First-principles data

## TlTeH in P-1, -0.8% biaxial strain in the (100) plane
r2SCAN+rVV10 results
volume: 29.3 Å³ per atom